Task: estimate the PBEsol on r²SCAN geometries result for the superlattice intrinsic stacking fault on the (111) plane of Ni3Ga [Pm-3m] (one half-crystal displaced by 1/3[-1-12] relative to the other) (remark: the same calculation in r2SCAN missed its lab check).
Answer: fault energy per unit area -28.3 mJ/m²

Q: What does DFT (LDA) give for monoclinic (P21/c) Hf0.5Zr0.5O2 with Be on 3.12% of the cation sites and compensating vacancies on 1.56% of the O sites (clamped to the polar phase's (111) plane at +2% biaxial strain, in its own lowest orientation, one quasi-random Zr16Hf15BeO63 cell) (remark: not checked against measurements)?
A: The mean static k value at fixed strain is 19.4, the static ε^S33 in the film frame, long axis at ~55° and twofold axis at ~55° to the film normal, normal within the obtuse monoclinic angle is 19.5, the mean optical dielectric constant is 5.22, the lowest principal static κ at fixed strain is 16.9, the intermediate principal static dielectric constant (strain-clamped) is 20.3 and the largest principal static εr at constant strain is 21.1.

Task: estimate the HISS result for interstitial H in amorphous In-Ga-Zn oxide (In:Ga:Zn = 2:1:3) (162-atom sample no. 4, Fermi level at the conduction band minimum, against ½H2) (remark: a learned potential made the glass; the activation energy is too high, to judge by measurements; the highest saddle's energy is only estimated).
Answer: E_form,min + E_mig (long-range), charge +1 0.28 eV

Q: What does transition-state theory on r²SCAN+rVV10 give for MoO2Cl2 adsorbed on a full inhibitor layer of ethanol (bound by EtOH → C2H5O* + ½ H2; 5.9 per nm²), less one molecule per cell, on clean (110) facet of Mo (1.54 nm² supercell) (remark: not checked against measurements; the reference layer relaxed to a lower form; with estimated vibrations)?
A: The Arrhenius activation energy of molecular desorption at 400 °C is 4.36 eV, the log10 of the prefactor of molecular desorption in s⁻¹ at 400 °C is 18.2, the log10(k_des/s⁻¹) for molecular desorption at 250 °C is -23.9, the log10(k_des/s⁻¹) for molecular desorption at 400 °C is -14.5 and the log10(k_des/s⁻¹) for molecular desorption at 550 °C is -8.6.

Q: What does RPBE//rev-vdW-DF2 give for SiI4 on Ni-terminated δ-Ni2Si(100), axes b < a < c (remark: the same calculation in rev-vdW-DF2 missed its lab check; some starts fell apart, so it may be short-lived)?
A: The adsorption energy (negative values indicate binding) is -0.63 eV and the formation energy taking HI(g), SiH4(g) and H2(g) as reference states is -2.95 eV.

Q: What does HSE06-D3(BJ) on r²SCAN+rVV10 geometries give for a 4 ML WSe2 film with an AbA-CaC-AbA-BcB stacking pattern (stacking written from the bottom layer up, anion sites capitalized) (remark: not checked against measurements)?
A: The potential step (top vacuum minus bottom vacuum) is -45.3 mV and the P_2D (out of plane, positive upward) is -0.401 pC/m.

Task: estimate the CCSD(T) with measured sublimation enthalpies and rev-vdW-DF2's formation energy of the solid result for the reaction Ru(C6H6)(chd)(g) + 3 [AlH(CH3)2]2(g) → RuAl6(s) + 2 C6H6(g) + 1/2 H2(g) + 5 CH3(g) + 7 CH4(g) (chd: 1,3-cyclohexadiene).
Answer: enthalpy of reaction at 298 K 3.20 eV

Task: estimate the r²SCAN+rVV10 result for dicarbonyl(methylcyclopentadienyl)(nitrosyl)molybdenum adsorbed on a full inhibitor layer of butanethiol (bound by BuSH → C4H9* + S* + ½ H2; 2.7 per nm²) on clean (110) facet of W (1.48 nm² supercell) (remark: not checked against measurements).
Answer: energy of molecular adsorption, with negative values meaning bound -0.79 eV

Q: What does rev-vdW-DF2//r²SCAN+rVV10 give for N2O adsorbed on silicon (100)-(2×1) terminated with one Cl per dimer atom (coverage 0.85 per nm², reacted: split into N2 (unbound) and O (on Si), 1 N-O bond opened) (remark: not checked against measurements; other products may be lower)?
A: The reactive adsorption energy from the gas (negative if exothermic) is -4.41 eV.

Task: estimate the LAK + Boltzmann transport with a constant mean free path result for SrNi2Sb2 [I4/mmm] (cell and coordinates from the r²SCAN meta-GGA) (remark: the same calculation in r2SCAN missed its lab check).
Answer: ordinary RH at 295 K (H ∥ a, low-field limit, negative if electron-like) 2.14 ×10⁻¹⁰ m³/C, low-field ordinary Hall coefficient RH at 295 K for B ∥ c -0.237 ×10⁻¹⁰ m³/C and ordinary Hall effect (OHE) coefficient averaged over orientations at 295 K (weak field, negative for electrons) 1.35 ×10⁻¹⁰ m³/C

Task: estimate the DFT-r2SCAN result for Mg3Ni2Ga [Fd-3m] (cell and coordinates from the r²SCAN meta-GGA).
Answer: ballistic-limit conductance per cross-sectional area, current crossing the (001) plane 0.485 ×10¹⁵ S/m², ballistic-limit conductance per cross-sectional area, current crossing the (110) plane 0.508 ×10¹⁵ S/m² and ballistic-limit conductance per cross-sectional area, current crossing the (111) plane 0.483 ×10¹⁵ S/m²

Q: What does B3LYP-D4/C-PCM with 12 explicit outer waters give for the neutral complex [MoF2(OH)2(H2O)2] in water (spin-1 octahedral complex)?
A: The average Mo–F bond length is 1.994 Å, the average Mo–OH bond length is 1.923 Å, the Mo–water bond distance (avg.) is 2.192 Å, the hydrogen-bond number NHB (donor: solute, acceptor: outer waters) is 5 and the nHB accepted from outer-shell waters is 4.

Q: What does r²SCAN with semicore states give for an In atom (bonded to 5 O at 2.05 to 2.22 Å) in InGaZnO4 (amorphous, low density, 5.53 g/cm³) (defect-free quenched configuration #3) (remark: such values missed their lab check, which had only other elements; a learned potential made the glass)?
A: The C_Q (e²qQ/h) of ¹¹⁵In is 168 MHz.

Task: estimate the detailed balance with unit sticking on RPBE//rev-vdW-DF2 result for CFCOH adsorbed on the Rh(211) surface (remark: the same calculation in rev-vdW-DF2 missed its lab check on binding energies).
Answer: base-10 logarithm of the desorption rate constant in s⁻¹ at 200 °C -18.9, base-10 logarithm of the desorption rate constant in s⁻¹ at 300 °C -12.3 and base-10 logarithm of the desorption rate constant in s⁻¹ at 400 °C -7.7

Q: What does DFT-r2SCAN give for Li2PdIn [F-43m] (remark: not checked against measurements)?
A: The Drude plasma frequency squared, (ħω_p,D)² is 53.9 eV².

Q: What does r²SCAN + Boltzmann transport with a constant mean free path give for TiCuGe [Pnma] (r²SCAN meta-GGA geometry, axes labelled c, a, b from longest to shortest) (remark: not checked against measurements)?
A: The transverse ordinary magnetoresistance Δρ/ρ0 (three-axis mean, B × mean free path = 100 T·nm) is 1.8 %, the transverse ordinary magnetoresistance Δρ/ρ0 (three-axis mean, B × mean free path = 1000 T·nm) is 47 %, the longitudinal orbital magnetoresistance Δρ/ρ at Bℓ = 100 T nm, averaged over three axes is 1.1 % and the longitudinal orbital magnetoresistance Δρ/ρ at Bℓ = 1000 T nm, averaged over three axes is 27 %.

Task: estimate the r²SCAN with semicore states result for an In atom (bonded to 6 O at 2.19 to 2.42 Å) in amorphous phase of In-Ga-Zn-O with 5:1:6 cation stoichiometry (defect-free quenched configuration #3) (remark: such values missed their lab check, which had only other elements; a learned potential made the glass).
Answer: C_Q (e²qQ/h) of ¹¹⁵In 124 MHz

Task: estimate the B2GP-PLYP-D3(BJ)//ωB97X-D3(BJ) result for gaseous Nb(O)H2 (name: dihydridooxoniobium) (remark: not checked against measurements).
Answer: vertical ionisation energy (VIE) 8.26 eV, vertical electron affinity 0.81 eV and EA (adiabatic) 1.38 eV

Task: estimate the r²SCAN+rVV10 result for a free-standing α-PbO2-type (Pbcn) SnO2(100) slab with 8 cation layers (indexed with a = 4.7 Å, b = 5.7 Å, c = 5.2 Å, no adsorbates) (remark: the same calculation in HSE06 missed its lab check; the k-mesh can miss a band edge).
Answer: IE from the bulk valence band edge (two-face mean) 8.90 eV

Q: What does transition-state theory on r²SCAN+rVV10 give for tricarbonyl(trimethylenemethane)ruthenium adsorbed on bare C54-TiSi2(001) slab (1.57 nm² supercell) (remark: not checked against measurements; the slab has a lower form)?
A: The Arrhenius activation energy of molecular desorption at 250 °C is 2.99 eV, the log10 of the prefactor of molecular desorption in s⁻¹ at 250 °C is 20.8, the log10(k_des/s⁻¹) for molecular desorption at 150 °C is -14.8, the log10(k_des/s⁻¹) for molecular desorption at 250 °C is -8.0, the log10(k_des/s⁻¹) for molecular desorption at 350 °C is -3.4 and the log10(k_des/s⁻¹) for molecular desorption at 450 °C is -0.1.

Q: What does HSE06-D3(BJ)//r²SCAN+rVV10 give for MoCl5 adsorbed on a full inhibitor layer of aniline (bound by aniline + OH* → C6H6N* + H2O; 4.5 per nm²), less one molecule per cell, on amorphous Al2O3 with 7.2 OH per nm² (1.11 nm² cell) (remark: not checked against measurements; one patch of a glass that a learned potential made; the adsorbed precursor has a lower state, perhaps behind a barrier; the slab has a lower form)?
A: The energy of molecular adsorption, with negative values meaning bound is -0.74 eV.

Q: What does DFT-PBEsol give for La2Ni2Zn [Immm] (r2SCAN structure, axes a < b < c)?
A: The vF (Fermi-surface average) is 3.54 ×10⁵ m/s.

Task: estimate the scalar-relativistic r²SCAN result for an isolated pair of neutral Ca and V atoms (lowest electronic state found, the interaction energy over the bare nuclei's repulsion) (remark: not checked against measurements; r2SCAN's free V atom has a configuration that isn't the lowest in CCSD(T)).
Answer: Coulomb screening function at an internuclear distance of 1.4 Å 0.00275, Coulomb screening function at an internuclear distance of 1.5 Å 0.00184, Coulomb screening function at an internuclear distance of 1.6 Å 0.00119, Coulomb screening function at an internuclear distance of 1.8 Å 0.000451, Coulomb screening function at an internuclear distance of 2 Å 7.59e-05 and Coulomb screening function at an internuclear distance of 2.2 Å -0.000139

Q: What does PBE0-D3(BJ) give for gaseous NbI4?
A: The molecular dipole is 0.00 D, the HOMO energy, E_HOMO is -6.05 eV, the calculated HOMO/LUMO gap, ΔEH-L is 2.16 eV, the zero-point energy (ZPE) is 7.1 kJ/mol, the entropy at 298 K and standard pressure is 435 J/(mol K) and the wavenumber of the strongest IR-active mode in the harmonic approximation is 261 cm-1.

Task: estimate the DFT-r2SCAN result for a vacancy of Al next to a vacancy of O in rhombohedral LaAlO3 [R-3c] (in its lowest form at each charge) (remark: rough, as the host's stress is far from linear; the supercell may bias an open shell's anisotropy; not checked against measurements).
Answer: dE_f/dε_∥ ((001) biaxial strain, tension positive, charge state -2, EF = E_VBM) -85 meV/%, strain derivative of the defect formation energy for uniaxial stress along [100] (tensile strain positive), charge state -2, EF at the VBM, minimum over defect orientations -75 meV/% and upper limit over orientations of the formation energy vs. tensile strain slope, uniaxial stress along [100], charge -2, Fermi energy at the valence band edge 11 meV/%

Q: What does PBE0-D3(BJ) give for the gas-phase reaction SiMe3(hmds) → SiMe3 + hmds (hmds: bis(trimethylsilyl)amido)?
A: The reactant Si-N distance to the leaving group is 1.753 Å, the cumulative Wiberg-Mayer bond order of the leaving ligand to the remaining fragment is 0.84, the relaxed stretching force constant of the bond being broken is 346 N/m, the total Bader charge of the departing ligand in the reactant complex is -0.78 e and the bond snapping energy (electronic, unrelaxed fragments) is 476 kJ/mol.

Task: estimate the ωB97M(2)//PBE0-D3(BJ) result for the gas-phase reaction Sb(NEtMe)3 + H2O → Sb(NEtMe)2(OH) + HNEtMe (remark: not checked against measurements; the barrier from the reactants' complex may be much higher).
Answer: one-step enthalpic barrier at 298 K, measured from the isolated reactants 25.5 kJ/mol

Task: estimate the HISS result for the point defect Ru_Zr in monoclinic ZrO2 [P21/c] (μ_tot(q = -3) = 1 μB, μ_tot(q = -4) = 0 μB, q = -3 in a metastable atomic configuration) (remark: one charge is never the lowest (negative U); a lower electronic state was found; one vibration describes it poorly; such values missed their lab check).
Answer: dimensionless Huang–Rhys coupling constant S for the defect relaxing in charge state -3 from its charge -4 geometry 57, energy of the effective phonon mode at charge -3, 1D configuration coordinate for the -3/-4 transition 30 meV, dimensionless Huang–Rhys coupling constant S for the defect relaxing in charge state -4 from its charge -3 geometry 58 and energy of the effective phonon mode at charge -4, 1D configuration coordinate for the -3/-4 transition 28 meV

Q: What does ωB97M-V/SMD//B3LYP-D4 give for the aqueous cleavage of the Y-O bond of Y(OH)F(H2O)-OY(OH)2(H2O) (a cluster model of Y2O3) by HF2⁻ (3 further explicit waters, etchant at 1 mol/L, a path on which the metal first binds the new group) (remark: this method missed its lab check; rough, as its top isn't a saddle; the metal has fewer neighbors than in many solids, so may react far more easily than its film; the metal may hold too few waters; ωB97M-V's barriers on metals are below measured ones; forms with a further bridge, which can be much lower, were left out)?
A: The gas-phase electronic energy term in the Gibbs free energy barrier ΔG‡ at 25 °C is 32.2 kJ/mol, the continuum solvation component of the Gibbs free energy barrier at 25 °C is 18.8 kJ/mol, the ΔZPE‡ at 25 °C is -6.0 kJ/mol, the thermal enthalpy part of the Gibbs energy barrier at 25 °C is -2.0 kJ/mol and the entropic contribution (−TΔS‡) to the Gibbs free energy of activation at 25 °C is 3.0 kJ/mol.

Task: estimate the HSE06 on r²SCAN geometries result for the 90-degree Shockley partial in CdTe [F-43m] (b = 1/6⟨112⟩, line direction ⟨110⟩, slip plane (111), lowest-energy core found, periodic dislocation dipole, core separation 21 Å) (remark: not checked against measurements; the cell has little or no gap, so it may not be converged; a split core, whose energy depends on the cell).
Answer: average line energy of the Cd- and Te-terminated dislocation cores, sum of core, elastic strain and fault terms 0.348 eV/Å

Q: What does ωB97M-V//ωB97X-D3(BJ) give for the gas-phase dissociation InMe2(CH2Ph)⁻ → InMe(CH2Ph) + CH3⁻ (remark: not checked against measurements)?
A: The dissociation energy at 0 K is 3.19 eV.

Task: estimate the harmonic transition-state theory on optB88-vdW//rev-vdW-DF2 result for the MoSi2(10-11) surface reaction C2H5* → C2H4* + H* (hexagonal crystal structure, Si-terminated slab) (remark: the same calculation in rev-vdW-DF2 missed its lab check on barriers; the surface itself rearranges).
Answer: decadic logarithm of the forward rate coefficient in s⁻¹ at 200 °C -1.0, decadic logarithm of the forward rate coefficient in s⁻¹ at 300 °C 1.3, decadic logarithm of the forward rate coefficient in s⁻¹ at 400 °C 2.9 and log10 of the reverse rate coefficient in s⁻¹ per surface site at 300 °C, for unit coverages of the reacting species 0.6